{"compound": "AlN", "space_group": "P63mc", "system": "ordered alloy with Y on 1 of 4 Al sites, wurtzite structure, neutral Al3YN4 cell of symmetry P3m1, Y fills whole (0001) planes, in shear on (10-10) along [-12-10], other stresses relaxed", "method": "RPBE", "remark": "the cell distorts with no load, and only one orientation of that was followed; a plane has slipped, so the cell is no longer wurtzite", "true shear stress (at 1.4% shear strain) [GPa]": 1.39, "true shear stress (at 3.5% shear strain) [GPa]": 3.44, "true shear stress (at 7% shear strain) [GPa]": 6.62, "true shear stress (at 10.5% shear strain) [GPa]": 9.32, "true shear stress (at 14% shear strain) [GPa]": 11.4, "true shear stress (at 17.5% shear strain) [GPa]": 12.7}
{"compound": "MgAl2O4", "space_group": "#227", "system": "spinel structure, shear on (111) along [11-2], other stresses relaxed", "method": "r2SCAN meta-GGA", "true shear stress (at 1.4% shear strain) [GPa]": 1.07, "true shear stress (at 3.5% shear strain) [GPa]": 2.55, "true shear stress (at 7% shear strain) [GPa]": 4.73, "true shear stress (at 10.5% shear strain) [GPa]": 6.50, "true shear stress (at 14% shear strain) [GPa]": 7.84, "true shear stress (at 17.5% shear strain) [GPa]": 8.87}
{"compound": "FeAl", "space_group": "#221", "system": "under (110)[001] shear, all other stress components relaxed", "method": "r2SCAN meta-GGA", "remark": "a lower, probably false magnetic state was set aside; run without spin, though a magnetic state lies lower at the highest stress; past the first instability in r2SCAN", "true shear stress (at 17.5% shear strain) [GPa]": 21.9, "true shear stress (at 21% shear strain) [GPa]": 23.4, "true shear stress (at 24.5% shear strain) [GPa]": 24.0, "true shear stress (at 28% shear strain) [GPa]": 24.1, "true shear stress (at 31.5% shear strain) [GPa]": 23.7, "true shear stress (at 35% shear strain) [GPa]": 22.9}
{"compound": "InP", "space_group": "#186", "system": "wurtzite, (10-10)[-12-10] shear, all other stress components relaxed", "method": "DFT (PBEsol)", "true shear stress (at 1.4% shear strain) [GPa]": 0.45, "true shear stress (at 3.5% shear strain) [GPa]": 1.11, "true shear stress (at 7% shear strain) [GPa]": 2.15, "true shear stress (at 10.5% shear strain) [GPa]": 3.10, "true shear stress (at 14% shear strain) [GPa]": 3.90, "true shear stress (at 17.5% shear strain) [GPa]": 4.51}
{"compound": "Nb", "space_group": "#229", "system": "under (110)[001] shear, all other stress components relaxed", "method": "r2SCAN meta-GGA", "remark": "the structure may change to another form before the highest stress", "true shear stress (at 3% shear strain) [GPa]": 0.14, "true shear stress (at 3.5% shear strain) [GPa]": 0.11, "true shear stress (at 7% shear strain) [GPa]": 0.76, "true shear stress (at 10.5% shear strain) [GPa]": 1.97, "true shear stress (at 14% shear strain) [GPa]": 3.33, "true shear stress (at 17.5% shear strain) [GPa]": 4.83}
{"compound": "Co", "space_group": "#194", "system": "under (10-10)[-12-10] shear, all other stress components relaxed", "method": "r2SCAN meta-GGA", "true shear stress (at 5.2% shear strain) [GPa]": 2.21, "true shear stress (at 5.7% shear strain) [GPa]": 2.07}
{"compound": "Sb2Te3", "space_group": "#166", "system": "tetradymite structure, shear strain on (0001) toward [2-1-10] with the other five stress components relaxed", "method": "rev-vdW-DF2", "true shear stress (at 1.4% shear strain) [GPa]": 0.28, "true shear stress (at 3.5% shear strain) [GPa]": 0.59, "true shear stress (at 4.4% shear strain) [GPa]": 0.68, "true shear stress (at 5.2% shear strain) [GPa]": 0.72, "true shear stress (at 6.1% shear strain) [GPa]": 0.70, "true shear stress (at 7% shear strain) [GPa]": 0.67}
{"compound": "CaO", "space_group": "#225", "system": "under (111)[11-2] shear, all other stress components relaxed", "method": "DFT (PBEsol)", "remark": "past the first instability in r2SCAN", "true shear stress (at 21% shear strain) [GPa]": 16.1, "true shear stress (at 24.5% shear strain) [GPa]": 17.8, "true shear stress (at 28% shear strain) [GPa]": 19.3, "true shear stress (at 31.5% shear strain) [GPa]": 20.4, "true shear stress (at 35% shear strain) [GPa]": 21.1, "true shear stress (at 38.5% shear strain) [GPa]": 21.5}